Calculated properties

Task: estimate the SevenNet-0+D3(BJ) (machine-learned potential) result for S2SeTeZn4 in Amm2.
Answer: G_Hill 18.07 GPa, Young's modulus E in the Hill approximation 49.56 GPa, Hill-averaged Poisson ratio 0.371, polycrystalline longitudinal elastic wave velocity vl 4.225 km/s, S-wave velocity of the polycrystalline material 1.914 km/s and elastic Debye temperature θD 227.9 K

Task: estimate the WC result for GeNaSb in P3m1.
Answer: G_Hill 17.96 GPa, Young's modulus E in the Hill approximation 44.96 GPa, single-crystal elastic constant C11 73.70 GPa, single-crystal elastic constant C12 18.26 GPa, single-crystal elastic constant C13 15.90 GPa and single-crystal elastic constant C33 37.84 GPa

Task: estimate the DFT-PBEsol result for AgBa2CuO3 in Cm.
Answer: G_Hill 17.25 GPa, Young's modulus E in the Hill approximation 46.28 GPa, ω_max(Γ) of the simulation cell 691.1 cm-1, alloy formation enthalpy from the C2/m parent compounds Ba2Cu2O3 and Ba2Ag2O3 5.991 meV/atom, Hill-averaged Poisson ratio 0.341 and polycrystalline longitudinal elastic wave velocity vl 3.603 km/s

Task: estimate the PET-OMat-S (machine-learned potential) result for In3AlAs3Sb in Pmm2.
Answer: G_Hill 25.97 GPa, Young's modulus E in the Hill approximation 66.10 GPa, Hill-averaged Poisson ratio 0.273, Vickers hardness (empirical model) 3.921 GPa, polycrystalline longitudinal elastic wave velocity vl 4.067 km/s and S-wave velocity of the polycrystalline material 2.274 km/s